DFT results

Within r2SCAN, Sr6RhAu3 (P21/c) is found to have a states at the Fermi level per eV per atom of its element (Sr 4d) of 0.44, a states at the Fermi level per eV per atom of its element (Rh 4d) of 0.12 and a states at the Fermi level per eV per atom of its element (Au 5d) of 0.019. Within r²SCAN+SOC, hexagonal Ce2 N2 Se1 (P6_3/mmc, hexagonal) is found to have a valence spin splitting of 0.00 meV, a valence spin splitting coefficient α of 0.00 eV Å, a conduction spin splitting of 0.00 meV and a conduction spin splitting coefficient α of 0.00 eV Å. Within r2SCAN, Ba3CoC4 (C2/m) is found to have a bulk modulus of 42 GPa. tetragonal Mo1 O6 Sc1 Zr1 (P4_2nm, tetragonal) was studied in HSE06, where its computed least direct gap equals 2.07 eV. monoclinic C3H5AgOS2 (P2_1/c, monoclinic) was studied in r²SCAN+rVV10, where its bulk modulus equals 15 GPa. Ag2Au (C2/m) was studied in r2SCAN, where its plasma frequency equals 7.93 eV, its rms Fermi velocity equals 12.5 ×10⁵ m/s, its resistivity times mean free path equals 10.1 ×10⁻¹⁶ Ω m², its lowest plasma frequency equals 7.61 eV, its highest plasma frequency equals 8.39 eV and its resistivity times mean free path along best axis equals 8.65 ×10⁻¹⁶ Ω m². Within r²SCAN+rVV10, orthorhombic Bi2 Ge1 Sr5 (Pnma, orthorhombic) is found to have a volume of 37 Å³ per atom. orthorhombic La4 Pt2 Ru1 (Pbam, orthorhombic) was studied in r2SCAN, where its reflectance (450 nm) equals 42 %, its reflectance (550 nm) equals 48 %, its reflectance (633 nm) equals 49 % and its reflectance (650 nm) equals 50 %. Within r2SCAN, La3IrIn5 (P-62m) is found to have an electrons per atom (filled shells, La 5d) of 2.1, a band centre from the Fermi level (filled shells, La 5d) of -1.88 eV, an electrons per atom (filled shells, La 4f) of 0.1, a band centre from the Fermi level (filled shells, La 4f) of -1.48 eV, an electrons per atom (filled shells, Ir 5d) of 8.0 and a band centre from the Fermi level (filled shells, Ir 5d) of -2.30 eV. tetragonal Ge1 La2 Zn7 (P-4m2, tetragonal) was studied in r2SCAN, where its mean Bader basin volume (La) equals 22.9 Å³, its mean Bader basin volume (Zn) equals 17.9 Å³ and its mean Bader basin volume (Ge) equals 22.2 Å³. tetragonal Bi1 O1 P1 Sr4 (I4mm, tetragonal) was studied in r²SCAN+rVV10, where its mean electron effective mass equals 0.30 electron masses. Within r²SCAN+rVV10, Ba4SbI3 (P2/c) is found to have a states at Fermi level with spin-orbit coupling of 0.49 per eV per atom.